Computed values

| Crystal | Symmetry | Case | Functional | Remark | Result |
|---|---|---|---|---|---|
| 4H-silicon carbide | - | C-site S neighboring interstitial H | r2SCAN | S_C–H_i(+3) is lower with its parts further apart | pair binding energy for S_C^{+2} + H_i^{+1} -> (S_C–H_i)^{+3} (positive if bound) -0.78 eV |
| rhombohedral perovskite LAO | - | Al-site Si neighboring an O monovacancy | r2SCAN | - | lowest calculated energy vs. the NN pair (charge +3, separation 4.14 Å) 0.19 eV; lowest calculated energy vs. the NN pair (charge +3, separation 4.34 Å) 0.20 eV; lowest calculated energy vs. the NN pair (charge +3, separation 4.35 Å) 0.19 eV |
| Ge(Se1−xSx)2 (x = 0.896) | Fdd2 | random solid solution | r²SCAN+rVV10 | - | volume per atom 25.8 Å³/atom |
| β-zinc diphosphate | C2/m | Zn-site Cu | r²SCAN with HSE06 band edges | - | ε(+1/0) − Ev 0.74 eV; Ec − ε(+1/0) 5.19 eV; ε(0/−1) − Ev 3.81 eV; Ec − ε(0/−1) 2.12 eV |
| Rh2EuP2 | I4/mmm | (101) face, a half-occupied layer of Eu termination above Rh | r2SCAN | - | outward relaxation of surface Eu atoms relative to the slab center 0.03 angstrom |
| lead uranate | Pbcm | Pb-site Sm, growth conditions most conducive to defect formation | r²SCAN with HSE06 band edges | further charges may be stable | E_form at the VBM (q = +1) -1.13 eV |
| AlInCu2Se4 | I-4 | (101) face, Se termination above In, Se and Al, from the bulk band edges | r2SCAN | - | valence band maximum below the vacuum level 5.25 eV |
| Ti2In2O7 | C2/m | O-site F, Wyckoff site 2c, atomic coordinates 0, 0, 0.5 | r²SCAN with HSE06 band edges | further charges may be stable | PL band width W(300 K) for hole capture by the 0 state 0.65 eV |
| HZO | Pc | O-site F neighboring Hf-site Y, chemically ordered alloy | r2SCAN | - | pair binding energy for F_O^{+1} + Y_Hf^{0} -> (F_O–Y_Hf)^{+1} (positive if bound) 0.18 eV; pair binding energy for F_O^{+1} + Y_Hf^{-1} -> (F_O–Y_Hf)^{0} (positive if bound) 0.38 eV; pair binding energy for F_O^{-1} + Y_Hf^{-1} -> (F_O–Y_Hf)^{-2} (positive if bound) 0.27 eV |
| SnNi3 | Pmmn | (010) face, 2 Ni termination above NiSn | r2SCAN | - | vacuum work function 4.39 eV |
| diamond cubic Si | Fd-3m | C on Si's site next to interstitial Na | HSE06 | the host may rearrange around C_Si–Na_i(-1) | total magnetic moment in charge state -1 0 Bohr magnetons |
| lithium orthoantimonate | P2/c | Sb-on-Li antisite defect, Wyck. 2e, frac. coords 0 0.07 0.25, defect's lowest-energy growth limit | r²SCAN with HSE06 band edges | further charges may be stable | E_form at the VBM (q = +4) -8.56 eV; E_form at the VBM (q = +3) -5.87 eV; E_form at the VBM (q = +2) -3.79 eV |